CaMg<sub>2</sub>AsBi [P3m1] by DFT (LDA) => CBM effective mass 0.09 mₑ
PbTi<sub>3</sub>O<sub>8</sub> [Cmmm] by PBE+U => calculated band gap 1.30 eV
BaMnCu<sub>2</sub> [P4/mmm] by SevenNet-l3i5 (machine-learned potential) (remark: without LO-TO splitting) => highest optical phonon frequency at Γ 212 cm⁻¹
cassiterite (tin dioxide) by DFT-HSE06 => calculated band gap 2.34 eV; vs measured: band gap 3.7 eV (rutile, 0 K)
VNbO<sub>4</sub> [Cmmm] by DFT-PBE => magnetic moment per atom 0.32 Bohr magnetons per atom
MgAl [R-3m] by DFT-PBEsol => DOS near E<sub>F</sub> (about ±0.2 eV) 0.397 states/eV per atom, mean Fermi velocity ⟨v<sub>F</sub>⟩ 11.99 10⁵ m/s
PtCuNi [F-43m] by EAM (force field) => single-crystal elastic constant C11 147.5 GPa, single-crystal elastic constant C12 144.6 GPa, single-crystal elastic constant C44 -18.94 GPa
Al2NP [P-6m2] by DFT (LDA) (remark: doubtful: it includes the strain energy of another functional's geometry) => heat of formation -0.04 eV per atom